First-principles data

- dissociation of GeF(NH2)2⁻ into Ge(NH2)2 and F⁻ in the gas phase: ωB97M-V//ωB97X-D3(BJ) (remark: not checked against measurements) dissociation energy at 0 K 2.07 eV
- gas-phase dissociation AlMe(OH2)⁺ → Al(OH2) + CH3⁺: ωB97M-V//ωB97X-D3(BJ) (remark: not checked against measurements; a structure keeps a stray imaginary mode) dissociation energy at 0 K 6.24 eV
- gas-phase dissociation W(C2Me2)(CO)4⁺ → W(C2Me2)(CO)3 + CO⁺, C2Me2: 2-butyne: ωB97M-V//ωB97X-D3(BJ) (remark: not checked against measurements) dissociation energy at 0 K 8.86 eV
- the gas-phase dissociation TeCl(NH2)⁺ → TeCl⁺ + NH2: ωB97M-V//ωB97X-D3(BJ) (remark: not checked against measurements) dissociation energy at 0 K 2.86 eV
- gas-phase elimination of atomic fluorine from ReF3⁺ yielding ReF2⁺: ωB97M-V//ωB97X-D3(BJ) (remark: not checked against measurements) dissociation energy at 0 K 4.89 eV
- the gas-phase dissociation Al(acac)2⁺ → Al(acac)⁺ + acac, acac: acetylacetonato: ωB97M-V//ωB97X-D3(BJ) (remark: not checked against measurements) dissociation energy at 0 K 7.03 eV
- loss of CO⁺ from gaseous Mo(CO)(N2)⁺ to leave neutral Mo(N2): ωB97M-V//ωB97X-D3(BJ) (remark: not checked against measurements; a ligand is only loosely held, with no true bond) dissociation energy at 0 K 9.13 eV
- dissociation of ZrOF⁻ into ZrF and O⁻ in the gas phase: ωB97M-V//ωB97X-D3(BJ) (remark: not checked against measurements; a ground state's spin is unsure) dissociation energy at 0 K 7.53 eV
- reaction TaF4(NH2)⁺(g) → TaF3(NH2)(g) + F⁺(g): ωB97M-V//ωB97X-D3(BJ) (remark: not checked against measurements) dissociation energy at 0 K 13.63 eV
- reaction ReBr3⁺(g) → ReBr2(g) + Br⁺(g): ωB97M-V//ωB97X-D3(BJ) (remark: not checked against measurements) dissociation energy at 0 K 6.25 eV
- gas-phase dissociation InCl2(StBu)⁻ → InCl2 + StBu⁻: ωB97M-V//ωB97X-D3(BJ) (remark: not checked against measurements) dissociation energy at 0 K 2.83 eV
- dissociation of ZrHF2⁻ into ZrHF and F⁻ in the gas phase: ωB97M-V//ωB97X-D3(BJ) (remark: not checked against measurements) dissociation energy at 0 K 4.42 eV
- reaction InBrI⁺(g) → InI(g) + Br⁺(g): ωB97M-V//ωB97X-D3(BJ) (remark: not checked against measurements) dissociation energy at 0 K 5.62 eV
- gas-phase dissociation Ru(EtCp)Et(CO)2⁺ → Ru(EtCp)(CO)2⁺ (rearranged) + C2H5: ωB97M-V//ωB97X-D3(BJ) (remark: not checked against measurements) dissociation energy at 0 K 1.28 eV
- HfClBr2⁻ + Br dissociation channel of isolated HfClBr3⁻: ωB97M-V//ωB97X-D3(BJ) (remark: not checked against measurements) dissociation energy at 0 K 4.40 eV
- gas-phase elimination of atomic hydrogen from Si(O)H(OH)⁺ yielding SiO(OH)⁺: ωB97M-V//ωB97X-D3(BJ) (remark: not checked against measurements) dissociation energy at 0 K 2.40 eV
- the gas-phase dissociation Ta(NtBu)H⁻ → TaH + NtBu⁻: ωB97M-V//ωB97X-D3(BJ) (remark: not checked against measurements; a ground state's spin is unsure) dissociation energy at 0 K 6.51 eV
- gas-phase dissociation Ga(allyl)⁺ → Ga + allyl⁺: ωB97M-V//ωB97X-D3(BJ) (remark: not checked against measurements) dissociation energy at 0 K 3.01 eV
- reaction SiHF2⁺(g) → SiF2(g) + H⁺(g): ωB97M-V//ωB97X-D3(BJ) (remark: not checked against measurements) dissociation energy at 0 K 6.74 eV
- loss of PH3⁺ from gaseous GaH(PH3)⁺ to leave neutral GaH: ωB97M-V//ωB97X-D3(BJ) (remark: not checked against measurements) dissociation energy at 0 K 2.66 eV
- the gas-phase dissociation IrOBr2⁻ → IrOBr⁻ + Br: ωB97M-V//ωB97X-D3(BJ) (remark: not checked against measurements; includes a large, rough spin-orbit shift; a ground state's spin is unsure) dissociation energy at 0 K 2.73 eV
- gas-phase dissociation Mo(iPrCp)2H⁺ (rearranged) → Mo(iPrCp)2⁺ + H: ωB97M-V//ωB97X-D3(BJ) (remark: not checked against measurements; a ground state's spin is unsure) dissociation energy at 0 K 2.44 eV
- loss of PF3⁺ from gaseous Mo(CO)2(PF3)⁺ to leave neutral Mo(CO)2: ωB97M-V//ωB97X-D3(BJ) (remark: not checked against measurements; a ground state's spin is unsure) dissociation energy at 0 K 5.93 eV
- gas-phase dissociation 4-CF3C6H4NH2⁺ → C6H6N⁺ (SMILES Nc1cc[c]cc1) + CF3, parent molecule: 4-(trifluoromethyl)aniline: ωB97M-V//ωB97X-D3(BJ) (remark: not checked against measurements) dissociation energy at 0 K 4.45 eV
- reaction SnCl2I⁺(g) → SnClI(g) + Cl⁺(g): ωB97M-V//ωB97X-D3(BJ) (remark: not checked against measurements) dissociation energy at 0 K 6.70 eV
- gas-phase dissociation ZnEtF⁻ → ZnF + C2H5⁻: ωB97M-V//ωB97X-D3(BJ) (remark: not checked against measurements; the ion is at best metastable; a dipole-bound anion wouldn't show in this basis) dissociation energy at 0 K 3.23 eV
- the gas-phase dissociation InH3(PMe3)⁺ (in loosely held pieces) → InH2(PMe3)⁺ + H: ωB97M-V//ωB97X-D3(BJ) (remark: not checked against measurements) dissociation energy at 0 K 1.45 eV
- gas-phase dissociation In(iPr)3⁺ → In(iPr)2 + iPr⁺: ωB97M-V//ωB97X-D3(BJ) (remark: not checked against measurements) dissociation energy at 0 K 2.50 eV
- the gas-phase dissociation SiClBr⁺ → SiCl⁺ + Br: ωB97M-V//ωB97X-D3(BJ) (remark: not checked against measurements) dissociation energy at 0 K 1.43 eV
- reaction WBr3⁺(g) → WBr2(g) + Br⁺(g): ωB97M-V//ωB97X-D3(BJ) (remark: not checked against measurements; a ground state's spin is unsure) dissociation energy at 0 K 7.33 eV
- gas-phase dissociation Ni(iPr-amd)⁺ → Ni + iPr-amd⁺ (rearranged), iPr-amd: N,N'-diisopropylacetamidinato: ωB97M-V//ωB97X-D3(BJ) (remark: not checked against measurements) dissociation energy at 0 K 2.52 eV
- InO⁻ + I dissociation channel of isolated InOI⁻: ωB97M-V//ωB97X-D3(BJ) (remark: not checked against measurements) dissociation energy at 0 K 2.04 eV